Computed values

With detailed balance with unit sticking on r²SCAN+rVV10//rev-vdW-DF2, we obtain for N2H4 adsorbed on Cu(111) (remark: the same calculation in rev-vdW-DF2 missed its lab check on binding energies) a log10 of the desorption rate constant in s⁻¹ (200 °C) of 6.0, a log10 of the desorption rate constant in s⁻¹ (300 °C) of 7.6 and a log10 of the desorption rate constant in s⁻¹ (400 °C) of 8.7.

With DFT (PBEsol), we obtain for perovskite-phase SrSnO3 ((001) film at +2% biaxial strain, space group Pnma, pseudocubic axes a ≤ b, single domain at 0 K and fixed strain) (remark: not checked against measurements) a lowest principal static permittivity of 17.2, a middle principal static permittivity of 17.5 and a highest principal static permittivity of 20.8.

Calculations on one NH3 molecule in H-free amorphous silicon oxycarbide with 9 at.% C (Si42C10O64 model) with r²SCAN on r²SCAN+rVV10 geometries (remark: not checked against measurements; the glass is a bond-switching model; for the intact gas, which may also react with the glass) yield a solution energy at the lowest site (from the free gas, negative if bound, median over 5 cells) of -0.86 eV.

With PBEsol + Boltzmann transport with a constant mean free path, we obtain for skutterudite LaOs4P12 (r2SCAN structure) (remark: the same calculation in r2SCAN missed its lab check) an ordinary weak-field Hall coefficient at 295 K (negative if electron-like) of 9.08 ×10⁻¹⁰ m³/C.